Calculated properties

CaY₂ in Cmcm by DFT (r2SCAN) -> nearest neighbours (Y–Y) 3.56 Å, nearest neighbours (Ca–Ca) 3.69 Å
Na5AmO4 in Immm by DFT (r2SCAN) -> nearest neighbours (Na–O) 2.29 Å, nearest neighbours (Am–O) 2.36 Å
La12Co2Ir5 in C2/m by DFT (r2SCAN) -> nearest neighbours (La–Co) 2.64 Å, nearest neighbours (La–Ir) 2.71 Å
dichromium boride in C2/m by DFT (r2SCAN) -> nearest neighbours (B–B) 1.78 Å, nearest neighbours (Cr–B) 2.10 Å
MnONH in R3m by r2SCAN+rVV10 -> nearest neighbours (N–H) 1.03 Å, nearest neighbours (O–H) 1.81 Å, nearest neighbours (Mn–N) 1.93 Å
Zr4CoBi2 in I4/mcm by DFT (r2SCAN) -> nearest neighbours (Co–Co) 2.61 Å, nearest neighbours (Zr–Co) 2.70 Å, nearest neighbours (Zr–Bi) 3.07 Å
Ti17O24N6 in C2 by r2SCAN+U -> nearest neighbours (Ti–O) 1.75 Å, nearest neighbours (Ti–N) 1.90 Å
Sn₂(SO₄)₃ in R3̄ by DFT (r2SCAN) -> nearest neighbours (S–O) 1.44 Å, nearest neighbours (Sn–O) 2.04 Å